DD-PBE0 on HSE06 geometries gives the Zr–vacancy complex (Zr_{Hf}–V_{O}) in ferroelectric orthorhombic HfO2 (charge -1, spin 1/2, on the O site with 4 Hf at a mean 2.18 Å, about C1 symmetry, nucleus: Hf with 6 O at 2.05 to 2.22 Å, 3.22 Å from the atom with the most spin) (remark: the electron may be partly the host's own) a Voronoi atomic spin population ρ of 0.086 electrons.